Computed values

monoclinic Cd2Be2Se3Te (Pm) by HSE06 → theoretical minimum vertical band gap 1.538 eV